Computed values

DFT (r2SCAN) gives the (001) facet of Sr3MoN4 in C2/c (Sr-terminated, with N beneath) an outer atoms move out from slab middle (Sr) of -0.14 Å.
DFT (r2SCAN) predicts that the (011) facet of wittichenite (BiCu3S3) (S-terminated, with Cu and S beneath, from the bulk band edges) has an electron affinity of 4.07 eV.
r2SCAN+rVV10 gives As and Sb on each other's sites in CuSbAs2 in I-42d (charge: 0) an energy to exchange two nearby atoms of 0.26 eV.
r2SCAN+rVV10 predicts that a neutral vacancy on the tellurium sublattice in AuAl5Te8 in P-42m (4n site at (0.27, 0.27, 0.88), Te-rich conditions) has a unrelaxed formation energy of 3.45 eV and a change of net moment of 0.0 μB.
PBE0 predicts that a nitrogen–vacancy defect pair (N(O)–V(Ga)) in monoclinic Ga2O3 (remark: N_O–v_Ga can rearrange into a lower defect; v_Ga(+1) can rearrange into a lower defect; the host may rearrange around v_Ga(+1); v_Ga can rearrange into a lower defect) has a binding energy (positive if they attract) (N_O(+3) + v_Ga(+1) → N_O–v_Ga(+4)) of 6.85 eV and a binding energy (positive if they attract) (N_O(+2) + v_Ga(+1) → N_O–v_Ga(+3)) of 5.99 eV.
r2SCAN with HSE06 band edges gives Ni on Li's site in Li2CaGeO4 in I-42m a unpaired electrons (charge +1) of 2, a unpaired electrons (charge 0) of 1, a unpaired electrons (charge -1) of 0.00, a unpaired electrons (charge -2) of 1 and a unpaired electrons (charge -3) of 0.00.
DFT (r2SCAN) gives a random alloy of SrRu0.75Ti0.25O3 in Pm-3m a volume of 12.1 Å³/atom.
DFT (r2SCAN) predicts that the (001) surface of LiSrBS3 in Pnma (ending in 3 S over SrB, from the bulk band edges) has an electron affinity of 3.35 eV.
r2SCAN+rVV10 predicts that the (001) facet of GeTe2 in I-42d (Ge-terminated, with 2 Te beneath, from the bulk band edges) has an electron affinity of 4.87 eV.
r2SCAN+rVV10 gives Zr3TiTe20 in Amm2 a states at Fermi level with spin-orbit coupling of 0.02 per eV per atom.
DFT (r2SCAN) gives the (10-1) facet of CuNbTe2 in P21/m (terminated by 2 Te, with Nb beneath) a work function of 4.59 eV.
DFT (r2SCAN) predicts that Ba and Sn on each other's sites in cubic BaSnO3 in Pm-3m (charge: 0) has an energy to exchange two nearby atoms of 7.17 eV.